First-principles data

crystal & space group & measured & functional & result \\
\hline
ThMn$_2$B$_2$ & #139 & - & r2SCAN meta-GGA & ρ 8.83 g/cm³; decomposition energy (negative if stable) 70 meV/atom; E$_{coh}$ 5.26 eV atom⁻¹; DOS(E$_F$) 0.39 per eV per atom \\
AgAuCF$_6$ & #4 & - & r²SCAN+rVV10 & ρ 5.74 g/cm³; decomposition energy (negative if stable) 54 meV/atom; E$_{coh}$ 3.76 eV atom⁻¹; DOS(E$_F$) 0.09 per eV per atom \\
Sr$_2$YBiSe$_5$ & #12 & - & r2SCAN meta-GGA & ρ 5.10 g/cm³; decomposition energy (negative if stable) 27 meV/atom; E$_{coh}$ 4.28 eV atom⁻¹ \\
LaRhSb & #62 & - & r2SCAN meta-GGA & ρ 8.56 g/cm³; decomposition energy (negative if stable) -12 meV/atom; E$_{coh}$ 5.07 eV atom⁻¹; DOS(E$_F$) 0.74 per eV per atom \\
ScTiCo6 & Fm-3m & - & r2SCAN meta-GGA & ρ 7.61 g/cm³; decomposition energy (negative if stable) 124 meV/atom; E$_{coh}$ 4.72 eV atom⁻¹; DOS(E$_F$) 0.49 per eV per atom \\
LuCr$_2$Mo$_5$O$_{12}$ & #146 & - & r²SCAN+U & ρ 6.80 g/cm³ \\
RuNb$_2$O$_5$ & #12 & - & r2SCAN meta-GGA & ρ 5.45 g/cm³; decomposition energy (negative if stable) 66 meV/atom; E$_{coh}$ 6.63 eV atom⁻¹; DOS(E$_F$) 0.14 per eV per atom \\
LiTaNb2N4 & Pmma & - & r2SCAN meta-GGA & ρ 8.83 g/cm³; decomposition energy (negative if stable) 6 meV/atom; E$_{coh}$ 6.57 eV atom⁻¹; DOS(E$_F$) 0.05 per eV per atom \\
SrZnGa2S5 & P212121 & - & r2SCAN meta-GGA & ρ 3.57 g/cm³; decomposition energy (negative if stable) 62 meV/atom; E$_{coh}$ 3.86 eV atom⁻¹ \\
Bi$_2$Se$_3$ (bismuth selenide) & #70 & Bi2Se3 (R-3m): density 7.51 g/cm³ (298 K) & r²SCAN+D4 & ρ 7.02 g/cm³; decomposition energy (negative if stable) 23 meV/atom \\
NaZnSiO3(OH) & P212121 & - & r2SCAN meta-GGA & ρ 3.27 g/cm³; decomposition energy (negative if stable) -5 meV/atom; E$_{coh}$ 4.78 eV atom⁻¹ \\
Ti$_2$O$_3$(NO$_3$)$_2$ & #12 & - & r²SCAN+U+rVV10 & ρ 3.02 g/cm³ \\
Cu$_2$Be$_2$O$_5$ & #4 & - & r2SCAN meta-GGA & ρ 4.64 g/cm³; decomposition energy (negative if stable) 106 meV/atom; E$_{coh}$ 4.85 eV atom⁻¹; DOS(E$_F$) 0.18 per eV per atom \\
TaSiO$_4$ & #1 & - & r2SCAN meta-GGA & ρ 5.44 g/cm³; decomposition energy (negative if stable) 63 meV/atom; E$_{coh}$ 6.91 eV atom⁻¹ \\
TiV$_5$GaAl & #65 & - & r2SCAN meta-GGA & ρ 5.72 g/cm³; decomposition energy (negative if stable) 74 meV/atom; E$_{coh}$ 4.53 eV atom⁻¹; DOS(E$_F$) 0.87 per eV per atom \\
Ca$_5$La$_3$Ni$_2$Ti$_4$N$_{12}$ & #38 & - & r2SCAN meta-GGA & ρ 4.74 g/cm³; decomposition energy (negative if stable) 29 meV/atom; E$_{coh}$ 5.57 eV atom⁻¹; DOS(E$_F$) 0.15 per eV per atom \\
Ta$_2$MoFe$_6$ & #187 & - & r2SCAN meta-GGA & ρ 10.96 g/cm³; decomposition energy (negative if stable) 51 meV/atom; E$_{coh}$ 5.53 eV atom⁻¹; DOS(E$_F$) 0.72 per eV per atom \\
LaNbSn$_2$ & #141 & - & r2SCAN meta-GGA & ρ 7.13 g/cm³; decomposition energy (negative if stable) 68 meV/atom; E$_{coh}$ 4.76 eV atom⁻¹; DOS(E$_F$) 0.67 per eV per atom \\
Ca$_2$NiN$_2$ & #139 & - & r2SCAN meta-GGA & ρ 3.63 g/cm³; E$_{coh}$ 4.53 eV atom⁻¹ \\
TaIr2 & I41/amd & - & r2SCAN meta-GGA & ρ 20.57 g/cm³; decomposition energy (negative if stable) -5 meV/atom; E$_{coh}$ 8.12 eV atom⁻¹; DOS(E$_F$) 0.38 per eV per atom \\
Zr$_3$BN$_5$ & #55 & - & r2SCAN meta-GGA & ρ 5.54 g/cm³; decomposition energy (negative if stable) 96 meV/atom; E$_{coh}$ 6.86 eV atom⁻¹ \\
Sr$_2$As & #166 & - & r²SCAN+rVV10 & ρ 3.25 g/cm³; decomposition energy (negative if stable) 105 meV/atom; E$_{coh}$ 3.36 eV atom⁻¹; DOS(E$_F$) 0.30 per eV per atom \\
IrVO$_3$ & #129 & - & r²SCAN+U & ρ 7.46 g/cm³; decomposition energy (negative if stable) 220 meV/atom; DOS(E$_F$) 0.42 per eV per atom \\
Ba$_2$AgTaO$_5$ & #146 & - & r2SCAN meta-GGA & ρ 7.09 g/cm³; decomposition energy (negative if stable) 46 meV/atom; E$_{coh}$ 5.92 eV atom⁻¹ \\